Calculated properties

Crystal	Space group	System	Method	Calculated band gap [eV]
Mg5SSeTe3	R3m	-	HSE06	2.55
KTlO	C2/m, #12	-2.4% uniaxial strain along [010]	DD-PBE0	2.14
TaNbV2Se6	R3	-	HSE06	0.00
La2Au4Zn2AlGa	C222, #21	+1.8% shear strain between [100] and [010]	HSE06	0.00